DFT results

[rev-vdW-DF2//r2SCAN+rVV10] amorphous Si3N4 surface with 4.3 NH2 nm⁻² and 4.3 NH nm⁻², reaction N-[C3H7Cl2Si]* + HfCp(NMe2)3 → N-Hf(C5H5)(NMe2)2* + [C3H7Cl2Si]NMe2 (HfCp(NMe2)3 = (cyclopentadienyl)tris(dimethylamido)hafnium) at a full inhibitor layer of trichloro(propyl)silane (bound by Si(nPr)Cl3 + H* → SiC3H7Cl2* + HCl; 2.6 per nm²), less one molecule per cell,, 1.16 nm² of surface per supercell (remark: not checked against measurements; from a constrained structure, not a true saddle; its edge-sharing tetrahedra may be unusually reactive; one patch of a glass that a learned potential made; the slab has a lower form): ΔE‡ relative to the separated reactants = 3.14 eV, activation energy Ea referenced to the adsorbed state = 3.80 eV
[r2SCAN+rVV10] polar orthorhombic (Pca21) ZrO2 with Sr on 3.12% of the cation sites and compensating vacancies on 1.56% of the O sites, clamped to the polar phase's (001) plane at -3% biaxial strain, in its own lowest orientation, one quasi-random Zr31SrO63 cell: unit-cell volume per cation site = 33.61 Å^3, mean biaxial stress (tension positive) = -4.7 GPa